The (211) surface of Cs3MgCl5 in No. 140 was studied in r2SCAN+rVV10, where its γ_surf equals 0.3 J/m².
The (332) surface of Hf4GaGe in No. 97 was studied in DFT (r2SCAN), where its γ_surf equals 2.1 J/m².
The (40-41) surface of TiTa3N4 in No. 187 was studied in DFT (r2SCAN), where its γ_surf equals 2.7 J/m².
The (10-12) surface of Ti3Ga2N2 in No. 164 was studied in DFT (r2SCAN), where its γ_surf equals 1.3 J/m².
Within DFT (r2SCAN), the (015) surface of Ac3Cu4Ge4 in No. 71 is found to have a γ_surf of 1.1 J/m².
Within DFT (r2SCAN), the (116) surface of Ta2WRe4Al in No. 139 is found to have a γ_surf of 3.5 J/m².
The (100) surface of HgGa2O4 in No. 12 was studied in DFT (r2SCAN), where its γ_surf equals 0.8 J/m².
Within DFT (r2SCAN), the (01-15) surface of HfZrAl2C2N2 in No. 166 is found to have a γ_surf of 1.9 J/m².
The (02-21) surface of HfAl2Ge2 in No. 164 was studied in DFT (r2SCAN), where its γ_surf equals 0.8 J/m².
Within r2SCAN+rVV10, the (311) surface of zinc-blende InSb in F-43m is found to have a γ_surf of 0.6 J/m².
Within DFT (r2SCAN), the (112) surface of NiPd2Si3 in Pnma (no spin) is found to have a γ_surf of 1.5 J/m².
The (110) surface of RhIrP in No. 129 was studied in DFT (r2SCAN), where its γ_surf equals 2.0 J/m².
The (110) surface of CsCaPO4 in No. 82 was studied in DFT (r2SCAN), where its γ_surf equals 0.6 J/m².
The (131) surface of PdPtIn2 in Cmcm was studied in DFT (r2SCAN), where its γ_surf equals 0.8 J/m².
Within DFT (r2SCAN), the (110) surface of pyrochlore Lu2Ti2O7 is found to have a γ_surf of 1.3 J/m².
Within DFT (r2SCAN), the (21-30) surface of Zr2GaN in P63/mmc is found to have a γ_surf of 1.8 J/m².
The (001) surface of Ca4ScGaAl2O10 in No. 14 was studied in DFT-PBEsol, where its γ_surf equals 1.3 J/m².
The (10-14) surface of SnGeTeS in No. 160 was studied in r2SCAN+rVV10, where its γ_surf equals 0.3 J/m².
The (110) surface of BiHgO2Cl in No. 15 was studied in r2SCAN+D4, where its γ_surf equals 0.4 J/m².
Within DFT (r2SCAN), the (0001) surface of CoGe in P-62m (no spin) is found to have a γ_surf of 1.6 J/m².
The (11-23) surface of Y2OsIr3 in No. 166 was studied in DFT (r2SCAN), where its γ_surf equals 2.1 J/m².
Within DFT (r2SCAN), the (211) surface of Zn4PS2Cl in No. 121 is found to have a γ_surf of 0.6 J/m².
The (001) surface of ScTi8N9 in No. 139 was studied in DFT (r2SCAN), where its γ_surf equals 1.5 J/m².
Within DFT (r2SCAN), the (100) surface of Cs2NaGdHF5 in No. 38 is found to have a γ_surf of 0.3 J/m².